Calculated properties

According to DFT-PBEsol, the (11-2) surface of ScHfAu4 (C2/m) has a vacuum work function of 4.47 eV.
At the DFT (r2SCAN) level, a (11-20)-oriented BaNi₃Ge₂ surface (P6₃/mmc) (no spin) shows a vacuum work function of 3.19 eV.
At the DFT-PBEsol level, a (10-14)-oriented TbThSe₂ surface (R-3m) shows a vacuum work function of 2.66 eV.
At the r2SCAN+rVV10 level, a (10-11)-oriented InGeTe₂ surface (R-3m) shows a vacuum work function of 4.35 eV.